{"formula": "dehydrated a-SiO2 (strained, exposed Si sites, 1.4 free OH nm⁻²)", "case": "C atom (bonded to 3 H and C; one of 4 alike) of intact adsorbed Si(OEt)4, coverage 0.69 per nm²", "xc": "PBEsol ΔSCF on r2SCAN+rVV10 geometries", "remark": "not checked against measurements; one small patch, and a learned potential made the glass; the surface is metastable, as it has a lower form; at best metastable, as a reacted form is lower", "core-level C 1s binding-energy shift (relative to C bonded to 3 H and C in gaseous Si(OEt)4) [eV]": 0.50}